DFT results

At the HSEsol level, rhombohedral Au3AsTe3 (space group R3m, #160) (in the unit cell of Tl3AsTe3) shows a calculated E_gap of 0.00 eV.